First-principles data

a layer of Cl atoms on the Al/Cu-terminated (001) facet of η2-CuAl (lattice axes ordered b < c < a) (1.23 nm² of surface per periodic cell) was studied in rev-vdW-DF2 (remark: the surface itself rearranges), where its surface work function at 8.1 adsorbates/nm² equals 5.60 eV, its mean Bader partial charge summed over each adsorbate, at 8.1 adsorbates per square nanometer equals -0.79 e, its surface work function at 9.7 adsorbates/nm² equals 5.22 eV and its mean Bader partial charge summed over each adsorbate, at 9.7 adsorbates per square nanometer equals -0.78 e.
Within LAK on r²SCAN geometries, an O atom (bonded to 1 In and 2 Ga; 2.42 Å from the defect) at an O vacancy (charge 0; the missing O was bonded to 2 In and 1 Ga; nearest metals Ga at 1.5 Å, In at 1.7 Å, In at 2.5 Å, Ga at 2.8 Å and Zn at 3.1 Å) in non-crystalline In–Ga–Zn oxide with [In]:[Ga]:[Zn] = 2:3:1 (remark: such values missed their lab check; a learned potential made the glass) is found to have a C_Q (e²qQ/h) of ¹⁷O of 5.34 MHz.
a polar o-phase (Pca21) HfO2 (011) film with 8 layers of metal ions and vacuum on both sides (c-axis polarization, 37 Å² cell, 3 H2O added to each surface, 1 H⁺ relocated from the positively poled to the negatively poled surface) was studied in LDA on r²SCAN+rVV10 geometries (remark: not checked against measurements; the bare film is only metastable), where its H2O uptake energy per cell with respect to the clean slab (negative values favor uptake) equals -11.551 eV.
An O vacancy (charge +1; the missing O was bonded to 2 In, 1 Ga and 1 Zn; nearest metals Zn at 1.9 Å, Ga at 2.0 Å, In at 2.5 Å, In at 2.7 Å and Ga at 3.2 Å) in non-crystalline In–Ga–Zn oxide with [In]:[Ga]:[Zn] = 4:1:1 was studied in LAK on r²SCAN geometries (remark: not checked against measurements; a learned potential made the glass; the structure isn't a minimum in HSE06; this form is never the stable one in HSE06), where its root-mean-square width of the entire electron spin resonance spectrum arising from indium, gallium and hydrogen hyperfine interactions equals 48.8 mT, its standard deviation σ of the entire In, Ga and H hyperfine pattern in ESR after removing the nucleus with the largest contribution equals 7.5 mT and its spin PR (fraction of the ~170-atom supercell) equals 0.048.
a polar o-phase (Pca21) ZrO2 (001) film with 3 layers of metal ions and vacuum on both sides (polar along c, both faces bare) was studied in HSE06 on r²SCAN+rVV10 geometries (remark: not checked against measurements; includes the effect of the field from its faces' net charge; it may have no barrier to the lower form; only metastable), where its slab energy in excess of the bulk crystal divided by the total area of both surfaces equals 2.065 J/m^2 and its energy above the bulk monoclinic (P21/c) polymorph equals 1209.7 meV per cation.
A neutral As atom on Si's site in hydrogen-covered (11-20) surface of 4H-SiC (calculated in a cell of 1.07 square nanometers) was studied in r²SCAN+rVV10 (remark: its k-points omit Γ, so the gap may be too wide), where its highest occupied level of the slab (with As in the fifth atomic layer, relative to vacuum) equals -2.22 eV, its lowest unoccupied level of the slab (with As in the fifth atomic layer, relative to vacuum) equals -2.12 eV, its highest occupied level of the slab (with As in the top atomic layer, without that site's H, relative to vacuum) equals -5.40 eV and its lowest unoccupied level of the slab (with As in the top atomic layer, without that site's H, relative to vacuum) equals -1.95 eV.
near-interfacial V_O defect with one H atom added, a-SiO2 on a-InGaZnO4 (5.6 Å deep in a-SiO2, measured from interface 2) was studied in HSE06 (remark: one site in one model; the passivant doesn't stay bonded at the defect; its depth differs with its charge; this method missed its lab check), where its 29Si isotropic hyperfine interaction at the main spin-bearing atom, charge state +2 equals -1283.2 MHz.
Within rev-vdW-DF2, the reaction CHCHCHCHCHCH* → CHCHCHCHCHC* + H* on Pt(111) (remark: this method missed its lab check) is found to have an ETS − EIS, with the adsorbed reactant as initial state of 0.71 eV.
Within HSE06, arsenic at the fluorine position in trigonal yttrium oxyfluoride is found to have a q_max (stable charge states) of 6 e.
Ba4Zr3O10 in the Ruddlesden-Popper structure ((001) thin film under +2% biaxial strain, SG Cmce) was studied in r²SCAN+rVV10 (remark: not checked against measurements), where its fractional contribution of oxygen to the valence band edge equals 0.99, its Zr character of the CBM equals 0.89 and its Ba character of the CBM equals 0.07.
Within r²SCAN molecular dynamics, one impact of a neutral 15 eV Ar atom on reconstructed F-terminated amorphous SiO2 (incident along the normal, aimed at a point 0.1 Å from the highest atom, which is F, on a line that passes 0.10 Å from F 0.8 Å above the top and 1.02 Å from Si 0.4 Å below the top, slab at 0 K) (remark: one trajectory, not a mean; a learned potential made the glass) is found to have an Ar projectile depth at deepest penetration (from the topmost host atom, positive downward) of 2.87 Å, a minimum over time of the distance from the projectile to the nearest F atom of 1.68 Å, a minimum over time of the distance from the projectile to the nearest O atom of 2.76 Å and a minimum over time of the distance from the projectile to the nearest Si atom of 2.85 Å.
Within ωB97M-V//ωB97X-D3(BJ), the gas-phase dissociative ionization e⁻ + Te(OiPr)2 → Te(OiPr) + OiPr⁺ (rearranged) + 2 e⁻ (remark: not checked against measurements) is found to have a thermochemical threshold Eth(0 K) of 7.97 eV.
Within HSE06 on r²SCAN geometries, Mo on Si's site at the C core of the Frank partial of vacancy type in SiC [P63mc] (4H polytype, Burgers vector 1/4[0001], line along ⟨11-20⟩, fault plane (0001), lowest core structure found, one defect per 12.3 Å of line) (remark: not checked against measurements) is found to have a ground-state charge of the core-segregated defect with EF at the middle of the band gap of 0.00 e, a most stable charge state in the bulk with the Fermi level at mid-gap of 0.00 e, a charge transition level ε(+1/0) at the dislocation core, relative to the bulk VBM of 1.01 eV, a Fermi level above the bulk VBM at which the defect in the bulk changes between charge states +2 and +1 of 0.54 eV, a Fermi level above the bulk VBM at which the defect in the bulk changes between charge states +1 and 0 of 1.19 eV and a Fermi level above the bulk VBM at which the defect in the bulk changes between charge states 0 and -1 of 3.08 eV.
Within r²SCAN ΔSCF on r²SCAN+rVV10 geometries, a Ti atom (in C6H14O2Ti; bonded to 2 O, and to 2 O of the surface) of the adsorbed product of the step O-H* + O-Ti(OiPr)3* → (O)2Ti(OiPr)2* + iPrOH (earlier: Ti(OiPr)4 binds at O-H and loses OiPr as iPrOH) on a-InGaZnO4 (6.9 OH/nm²) (surface coverage 0.86 nm⁻²) (remark: not checked against measurements; one small patch, and a learned potential made the glass; the surface is metastable, as it has a lower form; the product may have lower forms; less sure for a transition metal in a compound) is found to have a core-level Ti 2p3/2 binding-energy shift (relative to Ti bonded to 4 O in gaseous Ti(OiPr)4) of -0.53 eV, an initial-state part of the Ti 2p3/2 shift (relative to Ti bonded to 4 O in gaseous Ti(OiPr)4) of 0.21 eV and a final-state (screening) part of the Ti 2p3/2 shift (relative to Ti bonded to 4 O in gaseous Ti(OiPr)4) of -0.74 eV.
A surface Co atom (bonded to 7 Si, and to Al of the adsorbate; 0.6 Å below the adsorbate-free surface's top heavy atom) beside intact adsorbed AlMeCl2 on bare CoSi2(111), ending in a Si-Co-Si trilayer (coverage 0.91 per nm²) was studied in RPBE ΔSCF on r²SCAN+rVV10 geometries (remark: its lab check passed, but had no case like this; its calibration, in a metal, may not carry over; at best metastable, as a reacted form is lower), where its BE(Co 2p3/2) relative to the Fermi edge with single-line experimental calibration equals 778.74 eV.
Within HSE06, Nb on Si's site in beta-Si3N4 [P63/m] (charge 0, spin 1/2, about Cs symmetry, nucleus: Si with 4 N at 1.73 to 1.75 Å, 4.58 Å from the atom with the most spin) (remark: the isotropic part lacks core polarization) is found to have an isotropic ²⁹Si hyperfine parameter A_iso of -9.92 MHz and an axial spin-dipolar term b of the ²⁹Si A-tensor (A∥ = a_iso + 2b) of -0.77 MHz.